Calculated properties

We ran r2SCAN+rVV10 on tetragonal YErO₂Br₂ [P4mm] and found that its in-plane (ab) hole effective mass is 2.2 m_0 and its hole effective mass along the c axis is 1.1 m_0.
When trigonal TiInS₂ [P3m1] is calculated with r2SCAN+rVV10, the DOS at the Fermi level is 0.52 per eV per atom.